compound & system & functional & remark & result \\
\hline
the reaction SiH2Cl2* → SiH2Cl* + Cl* on Si-terminated C54-TiSi2(111) precovered with 15.4 F per nm² & 1.36 nm² cell & RPBE//rev-vdW-DF2 & the surface itself rearranges; the layer rearranges into a lower form than its reference; the layer has a lower arrangement that the search missed; counts from the reactant's rearranged layer; may include a further rebuilding of the surface; the reactant is unbound in this method, so this means little & transition-state energy relative to the adsorbed reactant 2.76 eV \\
*HCOOH → *HCOO + *H on CH$_2$CHCHCH$_2$*-precovered Mo(110), 1.8 CH$_2$CHCHCH$_2$* nm⁻² & surface cell area 1.12 nm² & optB88-vdW//rev-vdW-DF2 & the same calculation in rev-vdW-DF2 missed its lab check on clean surfaces' barriers; the layer has a lower arrangement that the search missed & transition-state energy relative to the adsorbed reactant 0.59 eV; activation energy of the reverse reaction from the separately adsorbed products 1.94 eV; ΔΔE_TS (covered − clean, each vs. gas phase) -0.06 eV \\